[PBEsol+DMFT] Co₂NiSn₂ (R3m, No. 160): maximum dynamically screened moment of a d shell in the paramagnetic state = 0.389 Bohr magnetons, largest instantaneous d-shell moment m_inst = 1.434 Bohr magnetons, quasi-particle mass in units of the bare band mass = 1.622
[PBEsol+DMFT] CoF₆Mn (R3̄, No. 148) (remark: not the ground state): maximum dynamically screened moment of a d shell in the paramagnetic state = 2.958 Bohr magnetons, largest instantaneous d-shell moment m_inst = 3.076 Bohr magnetons
[PBEsol+DMFT] CrInO₂ (R3̄m, No. 166), +1% equibiaxial strain in (112̄0): maximum dynamically screened moment of a d shell in the paramagnetic state = 2.927 Bohr magnetons, largest instantaneous d-shell moment m_inst = 3.070 Bohr magnetons
[PBEsol+DMFT] Pd₂ScY (Fm3̄m, No. 225), fixed YScCu₂ cell: maximum dynamically screened moment of a d shell in the paramagnetic state = 0.000 Bohr magnetons, largest instantaneous d-shell moment m_inst = 0.753 Bohr magnetons, quasi-particle mass in units of the bare band mass = 1.007
[PBEsol+DMFT] MnPtCu2 (I4/mmm), +1.5% uniaxial strain along [110]: maximum dynamically screened moment of a d shell in the paramagnetic state = 3.798 Bohr magnetons, largest instantaneous d-shell moment m_inst = 3.909 Bohr magnetons
[PBEsol+DMFT] Nb₂WZr (P4/mmm, No. 123): maximum dynamically screened moment of a d shell in the paramagnetic state = 0.119 Bohr magnetons, largest instantaneous d-shell moment m_inst = 1.738 Bohr magnetons, quasi-particle mass in units of the bare band mass = 1.063
[PBEsol+DMFT] RuS2 (P42/mnm): maximum dynamically screened moment of a d shell in the paramagnetic state = 0.060 Bohr magnetons, largest instantaneous d-shell moment m_inst = 1.472 Bohr magnetons, quasi-particle mass in units of the bare band mass = 1.081
[PBEsol+DMFT] C₄Hf₃Mo (Pm3̄m, No. 221): maximum dynamically screened moment of a d shell in the paramagnetic state = 0.140 Bohr magnetons, largest instantaneous d-shell moment m_inst = 1.748 Bohr magnetons, quasi-particle mass in units of the bare band mass = 1.057
[PBEsol+DMFT] CuO₃Si (Pmma, No. 51), uniaxial strain ∥ [010]: -1.5% (remark: not the ground state): maximum dynamically screened moment of a d shell in the paramagnetic state = 0.853 Bohr magnetons, largest instantaneous d-shell moment m_inst = 0.935 Bohr magnetons
[PBEsol+DMFT] Mn₃Pb (P6₃/mmc, No. 194): maximum dynamically screened moment of a d shell in the paramagnetic state = 3.684 Bohr magnetons, largest instantaneous d-shell moment m_inst = 3.797 Bohr magnetons
[PBEsol+DMFT] V3CN2 (Amm2), on the lattice of Ta3CN2: maximum dynamically screened moment of a d shell in the paramagnetic state = 0.132 Bohr magnetons, largest instantaneous d-shell moment m_inst = 1.770 Bohr magnetons, quasi-particle mass in units of the bare band mass = 1.317
[PBEsol+DMFT] ordered Ni₂Sn₀.₅Si₀.₅O₄ (F4̄3m, No. 216), at p = 4 GPa: maximum dynamically screened moment of a d shell in the paramagnetic state = 1.872 Bohr magnetons, largest instantaneous d-shell moment m_inst = 1.906 Bohr magnetons
[PBEsol+DMFT] CoRuSi₂Zr (I4̄m2, No. 119): maximum dynamically screened moment of a d shell in the paramagnetic state = 0.110 Bohr magnetons, largest instantaneous d-shell moment m_inst = 1.399 Bohr magnetons, quasi-particle mass in units of the bare band mass = 1.144
[PBEsol+DMFT] Ba₃CaFeO₉Ru (P3m1, No. 156): maximum dynamically screened moment of a d shell in the paramagnetic state = 2.932 Bohr magnetons, largest instantaneous d-shell moment m_inst = 3.185 Bohr magnetons
[PBEsol+DMFT] CoGeMn₂ (F4̄3m, No. 216): maximum dynamically screened moment of a d shell in the paramagnetic state = 3.327 Bohr magnetons, largest instantaneous d-shell moment m_inst = 3.528 Bohr magnetons
[PBEsol+DMFT] CoSb₂ (I4/mcm, No. 140): maximum dynamically screened moment of a d shell in the paramagnetic state = 0.264 Bohr magnetons, largest instantaneous d-shell moment m_inst = 1.412 Bohr magnetons, quasi-particle mass in units of the bare band mass = 1.385
[PBEsol+DMFT] AlPt₂Rh (P4/mmm, No. 123): maximum dynamically screened moment of a d shell in the paramagnetic state = 0.070 Bohr magnetons, largest instantaneous d-shell moment m_inst = 1.209 Bohr magnetons, quasi-particle mass in units of the bare band mass = 1.069
[PBEsol+DMFT] As₂MoTa (Imm2, No. 44), -1% equibiaxial strain in (100): maximum dynamically screened moment of a d shell in the paramagnetic state = 0.098 Bohr magnetons, largest instantaneous d-shell moment m_inst = 1.753 Bohr magnetons, quasi-particle mass in units of the bare band mass = 1.062
[PBEsol+DMFT] MnPt₂Ti (I4/mmm, No. 139): maximum dynamically screened moment of a d shell in the paramagnetic state = 3.576 Bohr magnetons, largest instantaneous d-shell moment m_inst = 3.727 Bohr magnetons
[PBEsol+DMFT] NiSn4 (I4/mmm): maximum dynamically screened moment of a d shell in the paramagnetic state = 0.051 Bohr magnetons, largest instantaneous d-shell moment m_inst = 0.945 Bohr magnetons, quasi-particle mass in units of the bare band mass = 1.076
[PBEsol+DMFT] Al₃In₂NiY₃ (P6̄2m, No. 189): maximum dynamically screened moment of a d shell in the paramagnetic state = 0.000 Bohr magnetons, largest instantaneous d-shell moment m_inst = 1.014 Bohr magnetons, quasi-particle mass in units of the bare band mass = 1.029
[PBEsol+DMFT] PtS₂Se₄Ti₂ (P3m1, No. 156): maximum dynamically screened moment of a d shell in the paramagnetic state = 0.073 Bohr magnetons, largest instantaneous d-shell moment m_inst = 1.465 Bohr magnetons, quasi-particle mass in units of the bare band mass = 1.095
[PBEsol+DMFT] AuV₆Zn (Pm3̄, No. 200): maximum dynamically screened moment of a d shell in the paramagnetic state = 0.531 Bohr magnetons, largest instantaneous d-shell moment m_inst = 1.990 Bohr magnetons, quasi-particle mass in units of the bare band mass = 1.544
[PBEsol+DMFT] AlCuN₂Ti₄ (P6̄m2, No. 187): maximum dynamically screened moment of a d shell in the paramagnetic state = 0.091 Bohr magnetons, largest instantaneous d-shell moment m_inst = 1.556 Bohr magnetons, quasi-particle mass in units of the bare band mass = 1.155